Li2TiF6 (space group P-31m); PET-MAD-S 1.6 (machine-learned potential) (remark: without LO-TO splitting); highest Γ-point phonon frequency: 591 cm^-1